Simulation summary

ωB97M-V/SMD//B3LYP-D4 gives the second transition state in the aqueous cleavage of the Si-Cl bond of Si(SiH3)3-Cl (a cluster model of silicon after a halogen's etch) by water (4 further explicit waters, in pure water, associative path; at this point: Si-Cl breaks and H transfer) a Si–Cl(leaving group) Wiberg bond index of 0.22, an intrinsic atomic orbital partial charge on the central silicon atom of 0.39 e and a charge of the departing Cl atom in the intrinsic atomic orbital basis of -0.72 e.